LAK on r²SCAN geometries gives an O atom (neighbours Zn at 1.87 Å (which has 4 O), In at 2.03 Å (5 O), In at 2.14 Å (6 O); 2.9 Å from the defect) at an O vacancy (charge +2; the missing O was bonded to 2 In and 1 Ga; nearest metals In at 2.2 Å, Ga at 2.5 Å, Zn at 3.2 Å, Zn at 3.3 Å and In at 3.3 Å) in amorphous 5:1:6 indium-gallium-zinc oxide (remark: such values missed their lab check; a learned potential made the glass; includes a lasting rearrangement of the glass) a ¹⁷O quadrupole coupling C_Q (eQV_zz/h) of 3.25 MHz and a quadrupolar asymmetry of 0.89. optB88-vdW//r²SCAN+rVV10 gives the reaction O-H* + Hf(NO3)4 → O-Hf(NO3)3* + HNO3 on amorphous MoO₃ with 4.1 × 10¹⁴ OH/cm² (model of Mo native oxide) (surface cell area 1.46 nm²) (remark: not checked against measurements; one patch of a glass that a learned potential made) an energy change of reaction from isolated reactants to adsorbed products of -0.85 eV. RPBE predicts that the NiAl(110)-supported Cu_6 cluster (bare support) (most stable structure located, not reacted with the substrate) (remark: the same calculation in r2SCAN+rVV10 missed its lab check) has an average adatom–adatom binding energy per atom of the cluster, isolated-adatom reference (positive = attractive) of 0.18 eV, an adatom detachment energy (one atom, final state an isolated adatom) of 0.28 eV, an excess energy per atom relative to the bulk metal of 0.28 eV, a binding energy per atom relative to free atoms (positive = bound) of 2.76 eV, a reaction energy for dissociation into adsorbed fragments of 4 and 2 atoms of 0.51 eV and a reaction energy for dissociation into adsorbed fragments of 3 and 3 atoms of 0.53 eV. transition-state theory on HSE06-D3(BJ)//r²SCAN+rVV10 predicts that the reaction O-[C3H9Si]* + WCl5 → O-WCl4* + [C3H9Si]Cl at a full inhibitor layer of (dimethylamino)trimethylsilane (bound by SiMe3(NMe2) + H* → SiC3H9* + C2H7N; 2.8 per nm²) on amorphous SiO₂ surface with an OH density of 4.1 nm⁻² (1.45 nm² supercell, gas pressure 10 Pa) (remark: not checked against measurements; one patch of a glass that a learned potential made; the slab has a lower form; with estimated vibrations) has an Arrhenius E_a of the reaction from the adsorbed state at 400 °C of 2.01 eV, a log k (base 10, k in s⁻¹) for the surface reaction from the adsorbed state at 400 °C of -2.5, a log10 of the reverse rate constant in s⁻¹ at 400 °C of 5.6 and a log10 of the reaction probability per surface collision at 400 °C of -14.8. HSE06 on r²SCAN+rVV10 geometries gives a free-standing (100) film of 8 cation layers cut from monoclinic (P21/c) Hf0.5Zr0.5O2 (Hf and Zr in alternate planes, bare) (remark: not checked against measurements; the k-mesh can miss a band edge) an E_ea relative to the bulk conduction-band edge (mean of both sides) of 3.21 eV. rev-vdW-DF2//r²SCAN+rVV10 gives the reaction GaCH3(g) + H* → GaH(CH3)* (insertion in a surface bond) at a surface N atom on H-covered (0001̄) surface of GaN (θ_H = 0.75 ML, cell area 1.05 nm²) (remark: not checked against measurements) an activation barrier relative to the adsorbed state of 1.10 eV, a transition state energy with respect to the isolated reactants of -0.03 eV and a ΔE‡_rev of 1.16 eV. HSE06-D3(BJ)//r²SCAN+rVV10 gives the etch step (*Si)2GeCl2 + HCl(g) → (*Si)GeCl3 + *SiH (HCl breaking the Ge-Si back bond; once the site has reacted with 1 Cl2; Ge in place of the reacting Si atom) on Cl-terminated Si(100)-(2×1), one Cl per dimer atom (1.18 nm² supercell) (remark: not checked against measurements; includes the strain of a crowded layer) an adsorption energy of the reactant in the initial state, negative when bound of -0.27 eV and a product energy with respect to the separated reactants of -0.65 eV. detailed balance with unit sticking on optB88-vdW//rev-vdW-DF2 predicts that SiCl2 adsorbed on Si-terminated ZrSi2(021) (axes c < a < b) (remark: the same calculation in rev-vdW-DF2 missed its lab check on binding energies) has a common logarithm of the desorption rate coefficient k_des in s⁻¹ at 200 °C of -6.4, a common logarithm of the desorption rate coefficient k_des in s⁻¹ at 300 °C of -2.4 and a common logarithm of the desorption rate coefficient k_des in s⁻¹ at 400 °C of 0.4. r²SCAN gives interstitial oxygen in amorphous gallium zinc oxide (Ga:Zn = 5:1) (charge -2, as an oxide ion, with O bonded to Ga at 1.82 Å, Zn at 1.93 Å, Ga at 1.99 Å) (remark: a learned potential made the glass) a highest local vibrational mode frequency of the defect (harmonic, frozen host) of 668 cm^-1 and a QTAIM charge of that O atom of -1.31 e. r²SCAN predicts that fcc Cu(110) under a thin melt-quenched Cu2O layer (layer of 39 atoms per nm², mean of 2 samples, 108 Å² surface cell) (remark: a learned potential made the layer) has an avg. Cu-Cu bond length (added atom to substrate) of 2.64 Å and a d(Cu–O), mean over bonds between added atoms and substrate of 2.00 Å. r²SCAN+rVV10 gives the reaction N (adatom) + P (top layer) → N (top layer) + P (adatom) (an adatom's exchange into the top layer) on clean GaP(110) (1.25 nm² cell) a zero-point correction to the activation barrier (from an intermediate) of -0.03 eV and a zero-point vibrational contribution to the energy of reaction of -0.03 eV. r²SCAN+rVV10//rev-vdW-DF2 gives H₂(ads) → 2 H(ads) on acac-covered Rh(111) (2.5 ligands nm⁻²) (1.57 nm² cell, acac: acetylacetonate) (remark: not checked against measurements; the slab's lower magnetic state isn't used) an energy change of the surface reaction, each species adsorbed on its own of -0.21 eV.